r2SCAN+rVV10 predicts that monoclinic (P21/c) ZrO2 with Zn on 3.12% of the cation sites and W on 3.12% of the cation sites (stress-free, one quasi-random Zr30ZnWO64 cell) (remark: not checked against measurements) has an arithmetic mean of the Voigt and Reuss bulk moduli of 162 GPa and a shear modulus (Voigt–Reuss–Hill average) of 89 GPa.